crystal, case, method, remark, result
the reaction SiH3F* → SiH3* + F* on Si/Ti-terminated C54-TiSi2(131) (axes a < b < c), -, r2SCAN+rVV10//rev-vdW-DF2, the same calculation in rev-vdW-DF2 missed its lab check, transition-state energy relative to the adsorbed reactant 0.30 eV; saddle-point energy with respect to the gaseous reactant -1.11 eV
elementary step cyclo[C(CH)CHCHCHCH]* → cyclo[C(C)CHCHCHCH]* + H* on the Rh(211) surface, -, RPBE//rev-vdW-DF2, -, transition-state energy relative to the adsorbed reactant 0.24 eV
"cleavage of iodine from surface-bound SiBrI, with SiBr and I both staying adsorbed, on NbSi2(10-12) terminated by silicon", -, optB88-vdW//rev-vdW-DF2, the same calculation in rev-vdW-DF2 missed its lab check; the saddle has no imaginary mode on a rigid slab; the surface itself rearranges; the top lies below the separated reactants or products, transition-state energy relative to the adsorbed reactant -0.05 eV
reaction chain-C6* → CCCC* + C2* on Si-terminated tetragonal MoSi2(112), chain-C6: a chain of bare carbon atoms, optB88-vdW//rev-vdW-DF2, the same calculation in rev-vdW-DF2 missed its lab check, transition-state energy relative to the adsorbed reactant 2.33 eV
reaction H2* → 2 H* on Al/Ni-terminated NiAl(110) precovered with 8.5 Cl per nm², surface cell area 0.94 nm², optB88-vdW//rev-vdW-DF2, the same calculation in rev-vdW-DF2 missed its lab check on clean surfaces' barriers, "transition-state energy relative to the adsorbed reactant 0.81 eV; E_TS − E(separately adsorbed products) 0.22 eV; saddle-point energy with respect to the gaseous reactant 0.75 eV; change in transition-state energy from the clean surface, with both energies relative to the gas 0.47 eV"
surface reaction HCHO_ads → HCO_ads + H_ads on single-crystal Ir(111), -, RPBE//rev-vdW-DF2, the saddle is mainly another motion than the bond's breaking, transition-state energy relative to the adsorbed reactant 0.14 eV; saddle-point energy with respect to the gaseous reactant -0.12 eV
CH3C(C)CH* → CH3CC* + CH* on the Al-terminated γ-TiAl (110) surface, -, rev-vdW-DF2, this method missed its lab check, transition-state energy relative to the adsorbed reactant 0.47 eV
decomposition of adsorbed Mo(NH2)(HI)I to adsorbed Mo(NH2)I and HI over the Mo/N-terminated (001) surface of β-Mo2N, -, optB88-vdW//rev-vdW-DF2, the same calculation in rev-vdW-DF2 missed its lab check, transition-state energy relative to the adsorbed reactant 0.37 eV